Calculated properties

Within r2SCAN+rVV10, PbHg5Cd12Se6S12 (Cm) is found to have a volume of 26.7 Å³ per atom. Within r²SCAN, Mn4FeCr7N12 (P4mm) is found to have a volume of 9.0 Å³ per atom. Within HSE06, CaBiNiSbO6 (Pc) is found to have a volume of 12.1 Å³ per atom. Within r²SCAN, WIr2 (Cmcm) is found to have a volume of 14.6 Å³ per atom. Rh3Pt8Ge (P-3m1) was studied in r²SCAN, where its volume equals 14.9 Å³ per atom. Within vdW-DF-cx, Rb2Na4Ba6Sr3Te12 (P-3m1) is found to have a volume of 39.0 Å³ per atom. HgCd2BeO4 (Pmn21) was studied in r²SCAN, where its volume equals 13.4 Å³ per atom. Within r²SCAN, ordered ScSe0.2S0.8 (R-3m) is found to have a volume of 18.2 Å³ per atom. CrWO6 (C2/m) was studied in r2SCAN+rVV10, where its volume equals 13.0 Å³ per atom. Within r2SCANh, LiPbCu15Zn7Sn8S32 (P1) is found to have a volume of 20.3 Å³ per atom. Mg2ZnTe3O12 (P-31m) was studied in r²SCAN, where its volume equals 11.4 Å³ per atom. Within HSE06, HfSn2O4 (P42/mbc) is found to have a volume of 17.3 Å³ per atom.